Computed values

Compound	Symmetry	System	Theory	Result
ZnCu₂IrSc₄ (101̄0) surface	R3̄m	5.3 Å thick film	DFT (PBEsol)	DOS near EF (about ±0.2 eV) 0.897 states/eV per atom
AuNiMn₄N₂ (112̄0) surface	P6̄m2	7.0 Å thick film	r2SCAN meta-GGA	DOS near EF (about ±0.2 eV) 0.439 states/eV per atom; spin polarization near the Fermi level 13.25 %; maximum site-projected spin moment 3.848 μ_B